* ordered CdSe0.25S0.75 in P-43m: PET-OMat-S (machine-learned potential) volume 27.1 Å³/atom
* Cd2Mg5Te8Zn in Amm2: PBEsol volume 32.9 Å³/atom